Task: estimate the MS-B86bl result for a neutral Rh-on-Co antisite in scandium rhodium cobalt silicide (ScRhCoSi₂) (I4̄m2, No. 119) (relative to the pure elements, supercell of 25 atoms) (remark: doubtful: it includes the strain energy of another functional's geometry).
Answer: defect formation energy -0.76 eV

Q: What does PET-OMat-S (machine-learned potential) give for a neutral missing Ga atom (site 5 of 6) in ordered GaP₀.₅Sb₀.₅ (P1, No. 1) (relative to the pure elements, supercell of 24 atoms)?
A: The defect formation energy is 2.35 eV.